Computed values

Crystal & Symmetry & System & Method & Remark & Result \\
\hline
ordered Mo$_{0.75}$W$_{0.25}$O$_{3}$ & P4, tetragonal & - & r2SCAN & - & atomic volume 13.6 Å3/atom \\
ordered Cd$_{0.5}$Zn$_{0.5}$Te & P$\bar{4}$m2, tetragonal & - & HSE06 & without LO-TO splitting & ω$_{max}$(Γ) 182 cm-1 \\
ordered Ga$_{2}$Te$_{2.5}$Se$_{0.5}$ & Cm, monoclinic & - & r²SCAN+D3(BJ) & doubtful & hole conductivity effective mass (directional harmonic mean) 0.344 mₑ \\
Sr$_{2}$IrNi & R3m, rhombohedral & - & r²SCAN+D3(BJ) & - & electronic DOS in a window of about ±0.2 eV centered on the Fermi energy 1.265 states/eV per atom; average Fermi velocity 2.259 10⁵ m/s \\
Sc4P3Se & Pm-3m & on the lattice of Sc4As3Se & HSE12s & - & electronic DOS in a window of about ±0.2 eV centered on the Fermi energy 0.187 states/eV per atom \\
CaIrSn$_{3}$ & I4mm, tetragonal & - & r²SCAN+SOC & - & electronic DOS in a window of about ±0.2 eV centered on the Fermi energy 0.374 states/eV per atom \\
NaAlS$_{2}$ & R$\bar{3}$m, rhombohedral & - & PBEsol & doubtful & mean clamped-ion dielectric constant 5.697; long-wavelength index of refraction (isotropic average) 2.387 \\
ZrTiZn & P4/mmm & - & PBEsol & - & C$_{33}$ 118.4 GPa; C$_{44}$ 79.70 GPa; directionally averaged bare plasma frequency 3.434 eV; basal-plane Drude plasma energy ħω_p 3.649 eV; c-axis Drude plasma frequency 2.959 eV; ρ$_{0λ}$ averaged over transport directions 11.85 10⁻¹⁶ Ω m² \\
Sr$_{2}$Co$_{2}$GaGe & P4mm, tetragonal & - & SevenNet-l3i5 (machine-learned potential) & - & formation enthalpy -0.41 eV per atom \\
CoNiB$_{2}$ & Amm2, orthorhombic & - & revTPSS & doubtful: it includes the strain energy of another functional's geometry & formation enthalpy -0.37 eV per atom \\
BaNiO2 & Cmcm & +1.2% shear strain between [001] and [010] & HSE06 & - & calculated minimum direct energy gap 2.827 eV; strain-induced change in total energy 0.178 meV per atom; shear component of the stress tensor 0.300 GPa \\
aluminum nitride & R3m, rhombohedral & uniaxially strained by +1.6% along [0001] & PBEsol & - & strain-induced change in total energy 3.130 meV per atom; uniaxial stress (tension positive) 6.127 GPa \\
Mg8SeSTe6 & Pm & +1% uniaxial strain along [010] & r2SCAN & - & strain-induced change in total energy 0.387 meV per atom; uniaxial stress (tension positive) 0.396 GPa \\
ZnNbF$_{6}$ & P312, trigonal & biaxially strained by +2.4% in the (0001) plane & PET-OMAD-S (machine-learned potential) & - & strain-induced change in total energy 2.560 meV per atom; average in-plane stress (tensile positive) 1.310 GPa \\
KSnH & Ama2, orthorhombic & biaxially strained by -3% in the (001) plane & LDA & doubtful: it relaxed to a cell whose proportions differ from the given one's by over 8% & lowest optical phonon frequency at Γ (imaginary shown as negative) 34.78 cm-1 \\
K2CuF2Br2 & C2/m & - & PBEsol & - & maximum spin magnetic moment on a single atom 0.606 Bohr magnetons \\
ordered Ga$_{0.5}$Al$_{0.5}$BAs$_{2}$ & Amm2, orthorhombic & - & r2SCAN & - & formation enthalpy -0.11 eV per atom \\
SrAl$_{2}$S$_{2}$Se$_{2}$ & Cccm, orthorhombic & - & PBEsol & - & static ε$_{r}$ 9.2 \\
FePb2 & Fmmm & - & BLYP & - & formation enthalpy 0.35 eV per atom \\
ScCuSSe & P3m1 & - & HSE06 & doubtful: it includes the strain energy of another functional's geometry & formation enthalpy -1.40 eV per atom \\
AlInTeS5 & P1 & - & PET-MAD-S 1.6 (machine-learned potential) & - & Poisson's ratio (Voigt–Reuss–Hill average) 0.214; speed of sound (longitudinal, polycrystalline) 2.880 km/s; S-wave velocity of the polycrystalline material 1.737 km/s; Debye temperature derived from elastic moduli 189.5 K \\
bcc lithium & - & uniaxially strained by +1.2% along [001] & rev-vdW-DF2 & - & electronic DOS in a window of about ±0.2 eV centered on the Fermi energy 0.484 states/eV per atom; average Fermi velocity 8.300 10⁵ m/s; strain-induced change in total energy -0.031 meV per atom; uniaxial stress (tension positive) -0.047 GPa \\
LiIrSe2 & R-3m & - & PBEsol & doubtful & mean clamped-ion dielectric constant 14.17; long-wavelength index of refraction (isotropic average) 3.765 \\
SrMoSe$_{4}$ & I4$_{1}$/a, tetragonal & - & PET-MAD-S 1.6+D3(BJ) (machine-learned potential) & without LO-TO splitting & ω$_{max}$(Γ) 356 cm-1 \\
ordered CdS$_{0.25}$Se$_{0.5}$Te$_{0.25}$ & P$\bar{4}$m2, tetragonal & - & WC & - & m$_{e}$* 0.06 mₑ \\
InAl$_{2}$BP$_{4}$ & P3m1, trigonal & - & MS2 & - & calculated energy band gap 0.68 eV \\
Ti$_{5}$Pt$_{3}$ & P$\bar{4}$m2, tetragonal & - & r2SCAN & without LO-TO splitting & ω$_{max}$(Γ) 353 cm-1 \\
vanadium pentasulfide & P2$_{1}$/m, monoclinic & (001) biaxial strain, ε$_{∥}$ = +1%, ε$_{⊥}$ = 0 & rVV10 & - & strain-induced change in total energy 1.437 meV per atom; average in-plane stress (tensile positive) 1.090 GPa \\
Ni3C & R-3c & +1% uniaxial strain along [11-20] & PBEsol+DMFT & - & largest screened d-shell local moment in the paramagnetic phase 0.064 Bohr magnetons; instantaneous d-shell moment (maximum over sites) 1.051 Bohr magnetons; quasiparticle mass enhancement 1.354 \\
NaAg$_{2}$Cl$_{3}$ & I4/mmm, tetragonal & - & PET-OMat-S (machine-learned potential) & - & formation enthalpy -1.03 eV per atom \\
LiNbO3-type zinc metagermanate & - & - & PET-OMAD-S+D3(BJ) (machine-learned potential) & - & atomic volume 9.4 Å3/atom \\
ordered CaI$_{0.5}$Cl$_{1.5}$ & Cm, monoclinic & - & r²SCAN+rVV10 & - & calculated energy band gap 4.51 eV \\